DFT results

| formula | space group | case | theory | remark | result | experiment |
|---|---|---|---|---|---|---|
| CoNiIr4Si4 | No. 164 | m/n superlattice, m = 2, n = 2 | r²SCAN | - | density of states within about 0.4 eV of the Fermi level 0.333 states/eV per atom | - |
| Mn2CoIrPt4 | No. 123 | m/n superlattice, m = 2, n = 2 | HSE06 | not the ground state | density of states within about 0.4 eV of the Fermi level 0.421 states/eV per atom; spin polarisation near the Fermi level -4.88 %; largest spin moment on one atom 4.219 μB | - |
| MoPdCoNiGe2 | No. 99 | m/n superlattice, m = 2, n = 2 | GGA-PBEsol | doubtful: the average over energy may be far from the value at the Fermi level itself, and can even change the other way | density of states within about 0.4 eV of the Fermi level 0.900 states/eV per atom | - |
| CsCl-type VFe | - | - | r²SCAN | doubtful | density of states within about 0.4 eV of the Fermi level 0.953 states/eV per atom; spin polarisation near the Fermi level 39.75 %; largest spin moment on one atom 1.840 μB | ordered moment = 1.14 μB (CsCl type, ordered, for Fe, approximate, derived from sublattice moments of 80% ordered sample) |